CCSD(T)//ωB97X-D3(BJ) run on dissociative electron attachment to gas-phase CO(OH)₂ yielding O⁻ and C(OH)₂, parent molecule: carbonic acid (remark: not checked against measurements) finished: thermodynamic threshold energy at 0 K = 5.26 eV
r2SCAN-D4//ωB97X-D3(BJ) run on gas-phase dissociative ionization e⁻ + CoCl2(py) → CoCl2⁺ + pyridine + 2 e⁻, py: pyridine (remark: not checked against measurements) finished: thermodynamic threshold energy at 0 K = 11.29 eV
r2SCAN-D4//ωB97X-D3(BJ) run on gas-phase dissociative ionization e⁻ + SiH2(OMe)2 → SiH(OMe)2⁺ + H + 2 e⁻ (remark: not checked against measurements) finished: thermodynamic threshold energy at 0 K = 10.31 eV
B2GP-PLYP-D3(BJ)//ωB97X-D3(BJ) run on gas-phase dissociative electron attachment e⁻ + HCOOMe → OCH3 + HCO⁻, parent molecule: methyl formate (remark: not checked against measurements) finished: thermodynamic threshold energy at 0 K = 3.98 eV
CCSD(T)//ωB97X-D3(BJ) run on ClO⁻ formation by electron attachment to gas-phase HOCl with loss of a neutral hydrogen atom (remark: not checked against measurements) finished: thermodynamic threshold energy at 0 K = 1.78 eV
ωB97M-V//ωB97X-D3(BJ) run on gas-phase ion-pair formation e⁻ + SnCl3(NHMe) → SnCl2(NHMe)⁺ + Cl⁻ + e⁻ (remark: not checked against measurements) finished: thermodynamic threshold energy at 0 K = 7.83 eV
ωB97M-V//ωB97X-D3(BJ) run on CHCHO⁻ formation by electron attachment to gas-phase CH₂CHO with loss of a neutral hydrogen atom, parent molecule: vinoxy radical (remark: not checked against measurements) finished: thermodynamic threshold energy at 0 K = 2.94 eV
r2SCAN-D4//ωB97X-D3(BJ) run on gas-phase dissociative electron attachment e⁻ + GeH3(NHtBu) → GeH2(NHtBu) + H⁻ (remark: not checked against measurements) finished: thermodynamic threshold energy at 0 K = 2.54 eV